Compound	Space group	Method	Remark	Result
monoclinic Al₂Te₄O₁₁	P2₁/c	r2SCAN meta-GGA	-	electron effective mass along the b axis 2.6 mₑ; effective mass of electrons at an angle of 19° to [101] 8.8 mₑ; effective electron mass m*e (∥ [101̄]) 18 mₑ
Tm2(C2O4)3·6H2O	P-1	r2SCAN+rVV10	4f levels left out	formation energy relative to the convex hull 21 meV/atom; crystal density 3.32 g/cm3